{"formula": "LiAuPbAl", "sg": "F-43m", "xc": "PET-OMat-S (machine-learned potential)", "remark": "without LO-TO splitting", "top zone-centre optical mode [cm-1]": 202}
{"formula": "Sc6InN7", "sg": "R-3m", "case": "+3% (0001) biaxial strain", "xc": "DFT-PBEsol", "mean in-plane normal stress in the tension-positive convention [GPa]": 12.87}
{"formula": "ScInGa2O6", "sg": "P-3m1", "xc": "GW (G0W0@PBEsol)", "calculated lowest direct bandgap [eV]": 3.840}
{"formula": "SnGe2SiO8", "sg": "Cmm2", "xc": "DFT-PBE", "calculated lowest direct bandgap [eV]": 1.774}
{"formula": "Ga2AlAs3", "sg": "C2221", "xc": "GFN1-xTB (tight binding)", "compression modulus [GPa]": 59}
{"formula": "anatase HfO2", "sg": "I41/amd", "xc": "DFT-PBEsol", "electron effective mass m* [m_e]": 0.59}
{"formula": "MgCuO2", "sg": "Amm2", "xc": "vdW-DF-C09", "remark": "doubtful: it includes the strain energy of another functional's geometry", "formation energy from the elements [eV per atom]": -1.6}
{"formula": "Na4HgSb2", "sg": "R-3m", "xc": "PBE0", "calculated lowest direct bandgap [eV]": 2.109}